DFT results

Crystal; Space group; System; Theory; Ionisation energy [eV]
Pb2SnO3; P21/m; free-standing 2D crystal, thickness of 2 layers; rev-vdW-DF2; 4.2